Task: estimate the r2SCAN on rescaled PBEsol geometries result for brittle cleavage on a (0001) plane containing an interstitial boron layer in cobalt (space group P6_3/mmc, no. 194) (Γ_B = 4.78 nm⁻² (1 per 4 primitive 2D cells), cell charge q = 0, cleaved between atomic planes spaced by 1.98 Å) (remark: not checked against measurements; a lower form of the guests in the crystal wasn't tried).
Answer: change in relaxed cleavage energy per boron atom (energy of segregation from the crystal to the cleaved surface, negative means embrittlement) 0.00 eV, relative change in relaxed work of separation with respect to the pure crystal -0.1 % and ideal work of separation to form two relaxed surfaces 4.38 J/m2